Computed values

Q: What does r2SCAN meta-GGA give for Ti₂Tc (#139)?
A: The density ρ is 6.75 g/cm³, the E_coh is 5.60 eV atom⁻¹ and the DOS at E_F is 0.62 per eV per atom.

Task: estimate the r2SCAN meta-GGA result for yttrium titanium tantalate (YTiTaO₆) (#14).
Answer: total magnetic moment per atom 0.0 Bohr magnetons per atom

Task: estimate the DFT (PBEsol) result for LiBeGe (#216).
Answer: density ρ 3.61 g/cm³ and DOS at E_F 0.33 per eV per atom

Q: What does r2SCAN meta-GGA give for B20 PtGa?
A: The solar absorptance α_s (flat surface) is 46 %, the localized surface plasmon resonance quality factor −ε_1/ε_2 at 633 nm is 0.00, the reflectance at 633 nm is 46 %, the luminous transmittance in daylight (10 nm film) is 19 %, the polarization-dependent reflectance difference (633 nm) is 0 points and the average interband ε_2 from 800 to 2500 nm is 26.1.

Task: estimate the rev-vdW-DF2 result for ordered GeTe₀.₅Se₀.₅ (#8).
Answer: density ρ 5.76 g/cm³ and energy relative to competing phases 9 meV atom⁻¹

Q: What does r2SCAN meta-GGA give for Mg₆PdPt (#123)?
A: The density ρ is 5.26 g/cm³, the energy relative to competing phases is 73 meV atom⁻¹, the E_coh is 2.95 eV atom⁻¹ and the DOS at E_F is 0.32 per eV per atom.

Q: What does crystal optics for second-harmonic generation (r2SCAN's bands, shifted to HSE06's gap) give for Na₂As₂SeS₃ (#1) (wavelength: 1550)?
A: The spatial walk-off in the optimum phase-matching direction for SHG of 1550 nm light is 11.5 degrees, the birefringence at 1550 nm is 0.547 and the shortest wavelength generated by phase-matched frequency doubling is 651 nm.

Q: What does AMSET without the carriers' screening of phonons (r2SCAN's bands fitted to HSE06's, with spin-orbit coupling) give for HfGeTe₄ (#36) (temperature: 600, bands: hse06, carriers: holes, doping: 19)?
A: The p-type carrier mobility at 600 K computed with AMSET is 65 cm2/V·s, the AMSET-calculated p-type mobility at 600 K along the axis with the second-highest mobility is 56 cm2/V·s, the relative contribution of polar optical phonons to hole scattering in the pure crystal at 600 K is 93 %, the hole POP scattering rate at 600 K (undoped crystal) is 52.0 per ps, the hole mobility at p = 10¹⁹ cm⁻³ and 600 K (AMSET) is 52 cm2/V·s and the electrical conductivity σ computed with AMSET for 10¹⁹ cm⁻³ hole doping at 600 K is 83 S/cm.